Relaxed structures from a DFT study of a free-standing (100) film of 8 cation layers cut from tetragonal (P42/nmc) Hf0.5Zr0.5O2; indexed on a 3.6 × 3.6 × 5.2 Å cell, Hf and Zr in alternate planes, at +3% biaxial strain, bare

They can include metastable forms, forms that only their symmetry keeps from distorting, and reference structures, such as a clean host or a free molecule. Many lattices were held, and may come from another functional. Learned potentials proposed many of the starting structures, and made any amorphous part.

A film (8 Hf, 32 O and 8 Zr atoms), relaxed in r2SCAN+rVV10:
48
Lattice="5.3359 0 0 0 7.375 0 0 0 27.1" pbc="T T F"
O 2.564 5.283 7.023
O 1.293 1.648 7.584
O 3.921 2.2 7.63
O 0.079 6.006 7.642
Zr 2.41 3.481 7.777
Hf 1.76 7.028 7.785
Hf 5.139 1.975 9.147
O 0.816 3.754 9.194
O 3.155 6.957 9.242
O 3.458 3.962 9.51
Zr 4.843 5.606 9.468
O 0.641 0.088 9.576
O 3.919 1.709 10.844
O 1.276 1.993 11.091
O 1.177 5.505 11.076
Zr 2.31 0.089 11.158
Hf 2.259 3.763 11.22
O 3.818 5.777 11.397
Zr 4.945 1.862 12.643
O 0.646 0.061 12.724
O 3.452 3.6 12.828
Hf 5.212 5.542 12.822
O 0.762 3.702 12.884
O 3.269 0.44 12.954
O 1.54 5.622 14.548
O 4.122 5.687 14.555
O 4.285 2.024 14.665
O 1.69 1.873 14.784
Zr 2.606 3.72 14.797
Hf 2.634 0.039 14.853
Hf 0.145 1.861 16.207
Zr 0.028 5.585 16.174
O 1.076 0.016 16.341
O 0.989 3.772 16.262
O 3.85 0.117 16.494
O 3.722 3.936 16.501
O 4.844 2.01 18.197
O 4.856 5.626 18.197
O 2.296 1.995 18.31
O 2.304 5.644 18.363
Zr 3.409 0.115 18.601
Hf 3.426 3.83 18.593
Zr 0.842 2.004 19.703
Hf 0.814 5.651 19.705
O 4.816 0.082 20.012
O 4.842 3.854 20.034
O 1.916 0.139 20.066
O 1.954 3.817 20.077
